Calculated properties

amorphous In<sub>2</sub>O<sub>3</sub>, O atom (bonded to 3 In; 2.36 Å from the defect) at interstitial H (charge +1; as a hydroxyl; nearest metals In at 2.5 Å, In at 2.6 Å, In at 2.6 Å, In at 3.0 Å and In at 3.4 Å) by HSE06 on r2SCAN geometries (remark: such values missed their lab check; a learned potential made the glass; the sign means little, as η is near 1) → ¹⁷O C_Q 5.00 MHz
a-GaZnO (Ga:Zn = 2:1), O atom (bonded to 2 Ga and 1 Zn; 3.55 Å from the defect) at interstitial H (charge -1; as H on metal; nearest metals Ga at 1.6 Å, Ga at 2.5 Å, Zn at 2.6 Å, Ga at 2.9 Å and Ga at 3.1 Å) by r2SCAN (remark: such values missed their lab check; a learned potential made the glass; usually not the lowest form at this charge; the sign means little, as η is near 1) → ¹⁷O C_Q 4.45 MHz, electric field gradient asymmetry parameter 0.94
amorphous 4:1:1 indium-gallium-zinc oxide, O atom (bonded to 4 In at 2.01 to 2.55 Å), defect-free, melt-quenched sample 7 by LAK on r2SCAN geometries (remark: such values missed their lab check; a learned potential made the glass) → ¹⁷O C_Q 3.43 MHz
amorphous In-Ga-Zn oxide (In:Ga:Zn = 3:2:1), O atom (bonded to 2 In and 1 Ga; 3.47 Å from the defect) at interstitial H (charge -1; as a hydroxyl; nearest metals In at 2.5 Å, In at 2.6 Å, Ga at 2.6 Å, In at 2.6 Å and In at 2.8 Å) by LAK on r2SCAN geometries (remark: such values missed their lab check; a learned potential made the glass; it may ionize in a larger cell; metals trap two of the electrons, and in HSE06 such forms are almost never as stable as charge +1; the sign means little, as η is near 1) → ¹⁷O C_Q 4.50 MHz
a-GaZnO (Ga:Zn = 1:1), O atom (bonded to 1 Ga and 3 Zn; 3.09 Å from the defect) at an O vacancy holding one H (charge +1; as H on metal; the missing O was bonded to 2 Ga and 1 Zn; nearest metals Ga at 1.8 Å, Ga at 1.9 Å, Zn at 2.6 Å, Zn at 2.9 Å and Ga at 3.3 Å) by LAK on r2SCAN geometries (remark: such values missed their lab check; a learned potential made the glass) → ¹⁷O C_Q 2.03 MHz
amorphous 2:1:3 indium-gallium-zinc oxide, O atom (bonded to 4 Zn; 2.61 Å from the defect) at an O vacancy holding one H (charge -1; as H on metal; the missing O was bonded to 1 In and 3 Zn; nearest metals In at 1.6 Å, Zn at 2.0 Å, Zn at 2.0 Å, Zn at 2.2 Å and Zn at 3.1 Å) by r2SCAN (remark: such values missed their lab check; a learned potential made the glass; it may ionize in a larger cell; metals trap two of the electrons, and in HSE06 such forms are almost never as stable as charge +1) → ¹⁷O C_Q 1.82 MHz, electric field gradient asymmetry parameter 0.44
a-InGaO (In:Ga = 1:1), O atom (bonded to 2 In and 2 Ga; 2.61 Å from the defect) at an O vacancy (charge 0; the missing O was bonded to 3 In and 1 Ga; nearest metals In at 1.6 Å, In at 2.0 Å, Ga at 2.4 Å, In at 2.4 Å and In at 3.7 Å) by LAK on r2SCAN geometries (remark: such values missed their lab check; a learned potential made the glass) → ¹⁷O C_Q -3.63 MHz
amorphous 2:3:1 indium-gallium-zinc oxide, O atom (bonded to 1 In and 2 Ga; 3.90 Å from the defect) at interstitial H (charge -1; as a hydroxyl; nearest metals Zn at 2.3 Å, Ga at 2.5 Å, In at 2.7 Å, In at 3.0 Å and Ga at 3.1 Å) by LAK on r2SCAN geometries (remark: such values missed their lab check; a learned potential made the glass; it may ionize in a larger cell; metals trap two of the electrons, and in HSE06 such forms are almost never as stable as charge +1; includes a lasting rearrangement of the glass) → ¹⁷O C_Q 2.70 MHz
a-InZnO (In:Zn = 5:1), O atom (bonded to 3 In at 2.06 to 2.15 Å), defect-free, melt-quenched sample 7 by LAK on r2SCAN geometries (remark: such values missed their lab check; a learned potential made the glass) → ¹⁷O C_Q 4.94 MHz
a-InGaO (In:Ga = 2:1), O atom (bonded to 4 In at 2.06 to 2.36 Å), defect-free, melt-quenched sample 4 by LAK on r2SCAN geometries (remark: such values missed their lab check; a learned potential made the glass) → ¹⁷O C_Q 1.32 MHz
amorphous In-Zn oxide (In:Zn = 1:2), O atom (bonded to 1 In and 3 Zn; 3.37 Å from the defect) at an O vacancy (charge +2; the missing O was bonded to 1 In and 3 Zn; nearest metals Zn at 2.0 Å, Zn at 2.1 Å, Zn at 2.5 Å, In at 2.8 Å and In at 2.9 Å) by HSE06 on r2SCAN geometries (remark: such values missed their lab check; a learned potential made the glass; includes a lasting rearrangement of the glass) → ¹⁷O C_Q -3.22 MHz
amorphous 5:1:6 indium-gallium-zinc oxide, O atom (bonded to 3 In and 1 Zn; 3.95 Å from the defect) at an O vacancy holding two H (charge +2; as one H on metal and a hydroxyl; the missing O was bonded to 4 Zn; nearest metals Zn at 1.9 Å, Zn at 1.9 Å, Zn at 2.0 Å, Zn at 2.0 Å and Ga at 3.6 Å) by HSE06 on r2SCAN geometries (remark: such values missed their lab check; a learned potential made the glass) → ¹⁷O C_Q 2.02 MHz
a-GaZnO (Ga:Zn = 5:1), O atom (bonded to 3 Ga; 3.77 Å from the defect) at interstitial H (charge -1; as a hydroxyl; nearest metals Ga at 2.4 Å, Ga at 2.6 Å, Zn at 2.6 Å, Ga at 2.7 Å and Zn at 2.9 Å) by r2SCAN (remark: such values missed their lab check; a learned potential made the glass; metals trap two of the electrons; includes a lasting rearrangement of the glass) → ¹⁷O C_Q 6.16 MHz, electric field gradient asymmetry parameter 0.09
amorphous In-Ga-Zn oxide (In:Ga:Zn = 10:1:1), O atom (neighbours Zn at 1.92 Å (which has 4 O), In at 2.05 Å (5 O), In at 2.15 Å (6 O); 3.11 Å from the defect) at an O vacancy holding two H (charge 0; as two H on metals; the missing O was bonded to 2 Ga and 1 Zn; nearest metals Ga at 1.6 Å, Ga at 2.1 Å, Zn at 2.1 Å, Ga at 3.2 Å and In at 3.5 Å) by HSE06 on r2SCAN geometries (remark: such values missed their lab check; a learned potential made the glass; includes a lasting rearrangement of the glass; the sign means little, as η is near 1) → ¹⁷O C_Q -5.01 MHz, electric field gradient asymmetry parameter 0.92
amorphous In-Ga-Zn oxide (In:Ga:Zn = 1:2:1), O atom (bonded to 2 In and 2 Ga at 1.91 to 2.38 Å), defect-free, quenched sample 5 by LAK on r2SCAN geometries (remark: such values missed their lab check; a learned potential made the glass) → ¹⁷O C_Q 3.84 MHz
amorphous In-Zn oxide (In:Zn = 2:1), O atom (of a hydroxyl; neighbours Zn at 2.05 Å (which has 4 O), In at 2.21 Å (5 O), In at 2.26 Å (4 O); H at 0.975 Å; 0.97 Å from the defect) at interstitial H (charge -1; as a hydroxyl; nearest metals Zn at 2.5 Å, Zn at 2.6 Å, Zn at 2.6 Å, In at 2.7 Å and In at 2.8 Å) by r2SCAN (remark: such values missed their lab check; a learned potential made the glass; it may ionize in a larger cell; metals trap two of the electrons, and in HSE06 such forms are almost never as stable as charge +1) → ¹⁷O C_Q -6.45 MHz, electric field gradient asymmetry parameter 0.59